First-principles data

* YBiO3 (R3c), Ni_i defect: the study of a defect (r2SCAN, against HSE06's band edges) defect formation energy E_f (E_F at midgap, most favorable chemical potentials) 1.69 eV, midgap interstitial formation energy E_form relative to the elemental phase 1.56 eV
* Ru3Ir7 (C2/m): r2SCAN magnetic moment 0.0 μ_B/atom
* GaAlSb2 (R3m): HSE06 calculated direct band gap 0.99 eV, calculated band gap in the presence of spin-orbit coupling 0.76 eV
* Cs8AgCu16V7Se32 (P1): r2SCAN+rVV10 (remark: the magnetic order is undecided) largest atom-resolved magnetic moment 0.23 μ_B, μ_0M_s 0.01 T, min(E_non-FM) − E_FM 0.0 meV per magnetic atom
* LiMgNbO4 (P4322): derived from HSE06, and from the study of self-trapping (r2SCAN, with the carrier's self-interaction removed), with any spin-orbit correction calculated band gap (including any spin-orbit correction) minus the self-trapped electron level depth 3.53 eV
* scheelite-type NaNdW2O8 (I-4): HSE06 (remark: 4f levels left out) calculated direct band gap 5.61 eV, calculated band gap in the presence of spin-orbit coupling 5.48 eV
* SbTeS5 (P1): r2SCAN+rVV10 shear modulus G 5 GPa, modulus of elasticity in tension 14 GPa
* Pd2AgBi (Fm-3m): r2SCAN+rVV10 magnetic moment 0.0 μ_B/atom